Computed values

Q: What does LAK ΔSCF on r2SCAN geometries give for an O atom (neighbours Ga at 1.85 Å (which has 4 O), Ga at 1.93 Å (5 O), Zn at 2.12 Å (4 O), In at 2.25 Å (6 O); 3.6 Å from the defect) at an O vacancy (charge 0; the missing O was bonded to 2 In and 1 Ga; nearest metals In at 1.7 Å, In at 1.8 Å, Ga at 2.2 Å, Ga at 2.9 Å and In at 3.4 Å) in amorphous InGaZnO4 of low density (5.24 g/cm³) (remark: not checked against measurements; a learned potential made the glass)?
A: The O 1s BE shift vs. mean O BE of the defect-free film is -0.05 eV.